a Si vacancy near the interface of SiO2 on 4H-SiC(11-20), 5.3 Å into the 4H-SiC from interface 1, at a site bonded to 4 C by TASK (remark: one site in one model; the defect moves or rebonds away from this site; the same calculation in HSE06 missed its lab check) => Et − Ev (+2/+1), 4H-SiC 1.03 eV, Et − Ev (+1/-1), 4H-SiC 1.34 eV